Simulation summary

compound & space group & case & functional & remark & result \\
\hline
LiAuS$_{2}$ & C2/m & substitutional phosphorus on the sulfur site (PS), 12.5% P & HSE06 & doubtful & net spin moment of the cell 0.010 μB; largest spin moment on one atom 0.018 μB \\
Ta$_{5}$Rh (010) & Cmmm & 20.3 Å film & PBEsol & - & work function 4.80 eV \\
LaBiO$_{2}$Br$_{2}$ & P4mm & - & HSE06 & - & computed band gap 3.08 eV \\
Ga$_{7}$AsSb$_{6}$ & Imm2 & substitutional tellurium on the antimony site (TeSb) (site 3 of 3), 1 in 12 & HSE06 & doubtful & substitution energy 0.55 eV \\
NbSn3S7Se & P3m1 & In substituting for Sn (site 3 of 3), 1 in 9 & TM & doubtful: it includes the strain energy of another functional's geometry & substitution energy 0.82 eV \\
MgScAu$_{4}$Zn$_{2}$ & R$\bar{3}$m & neutral gold antisite on the magnesium site (AuMg), 32-atom cell, from the pure elements & r2SCAN & - & formation energy 1.51 eV \\
YFeSi (100) & P4/nmm & 10.0 Å film & BEEF-vdW & - & density of states within about 0.2 eV of the Fermi level 0.909 states/eV per atom; spin polarisation near the Fermi level -40.52 %; largest spin moment on one atom 1.499 μB \\
ordered Zn$_{2}$PBr$_{0.5}$Cl$_{0.5}$ & I$\bar{4}$ & - & r2SCAN & - & transverse speed of sound in a polycrystal 2.073 km/s; elastic Debye temperature 245.2 K \\